Formula & Space group & Case & Method & Remark & Result \\
\hline
Pb7S2Se5 & C2/m & Bi substituting for S, 1 in 6 & PET-MAD-S 1.6 (machine-learned potential) & - & energy of substitution 2.2 eV \\
intermetallic Ce$_2$Ru$_2$Al & - & (010) thin film, about 10 Å thick & DFT (r2SCAN) & - & workfunction 2.4 eV \\
scandium indium nitride Sc$_5$In$_3$N$_8$ & Pmmm & neutral scandium-site vacancy ($\mathrm{V_{Sc}}$) (site 1 of 2), 32-atom cell, from the pure elements & MACE-MPA-0 (machine-learned potential) & - & energy of formation 6.7 eV \\
MoW$_2$S$_4$Te$_2$ & - & neutral antisite molybdenum on the tellurium sublattice ($\mathrm{Mo_{Te}}$) (next to 1 Mo and 2 W) in a sheet, 27-atom cell & DFT (r2SCAN) & - & vertical distance between the top and bottom atoms 3.598 Å; mean outward NN displacement Δr around the defect -0.014 Å; maximum atomic displacement in the host lattice 0.164 Å \\
scandium gallium nitride Sc$_3$Ga$_2$N$_5$ & Immm & (001) slab, 7.7 Å film & hybrid DFT (HSE06) & - & ionization potential (IP) 3.3 eV \\
intermetallic Ti$_4$Mo$_3$(010) surface & Cm & 4.7 Å film & hybrid DFT (HSE06) & - & density of states N(E) averaged over approximately E$_F$ ± 0.2 eV 0.785 states/eV per atom \\
HgCd$_3$S$_2$Te$_2$ & R3m & bismuth on the tellurium site ($\mathrm{Bi_{Te}}$) (next to 1 Cd and 3 Hg), 1 in 8 & DFT-LDA & doubtful: it includes the strain energy of another functional's geometry & energy of substitution 1.1 eV \\
cesium trifluorostannate & Pnma & - & DFT (PBEsol) & doubtful: this method may have relaxed the cell to another structure than the given one; without LO-TO splitting & highest optical phonon frequency at Γ 464 cm^-1 \\
SnNiRhLaSb & P4/nmm & - & DFT (r2SCAN) & - & length of lattice vector a 4.429 Å; unit-cell parameter c 10.53 Å; mass per unit volume 8.695 g/cm^3; avg. NN distance r$_{NN}$ 2.708 Å; separation of the closest pair of atoms 2.483 Å \\
HgPb$_2$O$_2$Cl$_2$(110) surface & C2/m & 3.7 Å film & SCAN+rVV10 & - & ionization potential (IP) 6.0 eV \\
chalcopyrite AgGaSe2 & I-42d & Re substituting for Ag, 25% Re & DFT (r2SCAN) & - & length of lattice vector a 5.975 Å; unit-cell parameter c 11.26 Å; mean dopant-site bond length (CN = 4) 2.380 Å; change in average atomic volume 0.970 % \\
potassium silver gold carbide K$_2$AgAuC$_4$ & Pmmm & - & SevenNet-0 (machine-learned potential) & - & energy relative to the composition-weighted average of KAgC$_2$ and KAuC$_2$ in their P42/mmc forms -0.327 meV/atom \\
Ruddlesden-Popper dibarium stannate & - & gold on the tin site ($\mathrm{Au_{Sn}}$), 1 in 5 & optB86b-vdW & - & net spin magnetization integrated over the cell 1 μB; largest single-site spin moment (m$_{max}$) 0.369 μB \\
AuV$_4$C$_2$S & P$\bar{6}$m2 & - & DFT (r2SCAN) & - & density of states N(E) averaged over approximately E$_F$ ± 0.4 eV 0.633 states/eV per atom \\
Ga$_3$InN$_2$Sb$_2$(010) surface & Cm & 3.8 Å film & DFT (r2SCAN) & - & avg. NN distance r$_{NN}$ 2.090 Å; slab thickness d between the centres of the outermost atoms 3.859 Å; separation of the closest pair of atoms 1.879 Å \\
alpha-AuTi & - & gallium on the titanium site ($\mathrm{Ga_{Ti}}$), 1 in 16 & hybrid DFT (HSE06) & - & energy of substitution 0.7 eV \\
intermetallic Sr$_3$Ni & P6$_3$22 & - & DFT (PBEsol) & - & bulk elastic modulus 19 GPa \\
intermetallic Ag$_8$Ga & I4/mmm & - & hybrid DFT (HSE06) & - & computed bandgap 0.0 eV \\
YNiAl2 & Cmmm & (100) surface, 8.3 Å film & DFT (r2SCAN) & - & surface energy 1.6 J m-2 \\
cesium silver gold bromide Cs$_2$AgAuBr$_6$ & I4/mmm & - & HSE06@PBE & - & computed bandgap 1.3 eV \\
Al$_4$NP$_3$ & Amm2 & gallium on the aluminum site ($\mathrm{Ga_{Al}}$) (next to 4 P), 1 in 24 & DFT (r2SCAN) & - & length of lattice vector a 3.673 Å; length of lattice vector b 7.388 Å; unit-cell parameter c 10.36 Å; mean dopant-site bond length (CN = 4) 2.278 Å; change in average atomic volume -0.136 % \\
Hf2Pd & Fd-3m & neutral Pd vacancy, 24-atom cell & r2SCAN+SOC & - & density of states N(E) averaged over approximately E$_F$ ± 0.4 eV 0.991 states/eV per atom \\
SrYSb & I4/mmm & (100) surface, 9.5 Å film & DFT (PBEsol) & - & surface energy 0.8 J m-2 \\
TaAs2 & C2/m & (010) surface, 10.1 Å film & r2SCAN+SOC & - & workfunction 4.7 eV \\